Simulation summary

Calculations on titanium-site zirconium in TiSiC$_{2}$ in R3m, no. 160 (-1% biaxial strain in the (0001) plane (indexed on the ordered cell), 1 in 16) with GGA-PBEsol yield a substitution energy of 0.55 eV.
With GGA-PBEsol, we obtain for F substituting for O (next to 3 Mg and 3 Zn) in Mg3ZnO4 in R-3m (1 in 16) a substitution energy of 1.35 eV.
With r2SCAN meta-GGA, we obtain for potassium-site barium in K$_{3}$B$_{2}$Nb$_{3}$O$_{12}$ in P31m, no. 157 (1 of 6 replaced) (remark: doubtful: two programs disagree under PBEsol) a substitution energy of -1.95 eV.
Calculations on silicon-site boron in wurtzite SiC (biaxial ε$_{∥}$ = -0.75% on (0001), doping level 1/18) with GGA-PBEsol yield a substitution energy of 2.20 eV.
With MACE-MPA-0 (machine-learned potential), we obtain for Fe substituting for W in WTaSe3Te in P3m1 (1 in 4) (remark: doubtful: it includes the strain energy of another functional's geometry) a substitution energy of 1.03 eV.
With PET-OMat-S (machine-learned potential), we obtain for platinum-site cobalt in geversite (PtSb$_{2}$) (1 of 8 replaced) a substitution energy of 1.13 eV.
With r2SCAN meta-GGA, we obtain for scandium-site titanium (site 3 of 4) in YSc$_{4}$InN$_{6}$ in Cm, no. 8 (1 of 8 replaced) a substitution energy of 0.99 eV.
With DFT-LDA, we obtain for titanium-site bismuth (next to 4 C and 2 N) in Ti$_{4}$C$_{3}$N in Pm$\bar{3}$m, no. 221 (1 of 16 replaced) (remark: doubtful: it includes the strain energy of another functional's geometry) a substitution energy of 9.92 eV.
With GGA-PBEsol, we obtain for Hf substituting for Zr (next to 6 Ge and 4 Si) in ZrTiSi2Ge2 in P2 (1 in 4) a substitution energy of 0.19 eV.
Calculations on germanium-site arsenic in A15 Nb$_{3}$Ge in Pm$\bar{3}$n, no. 223 (1 of 8 replaced) with r2SCAN meta-GGA yield a substitution energy of -0.40 eV.
Calculations on S substituting for N (site 4 of 5) in Sc2In2GaN5 in Cm (1 in 15) with r2SCAN meta-GGA yield a substitution energy of 1.62 eV.
Calculations on silicon-site gallium in CdSiCTe in P3m1, no. 156 (1 of 9 replaced) with PBE+D3(BJ) (remark: doubtful: it includes the strain energy of another functional's geometry) yield a substitution energy of -0.55 eV.